Computed values

crystal; space group; case; method; result
hexagonal Fe3Ni13 intermetallic; P-6m2; (10-10)-oriented surface; DFT-r2SCAN; γ_surf 2.32 J m⁻²
Cu2CdGeTe2S2; C2; interstitial Mg; r2SCAN, against HSE06's band edges; "depth of the donor charge transition level from the CBM 0.38 eV; energy separation between the deepest defect level and the nearest band edge 0.38 eV"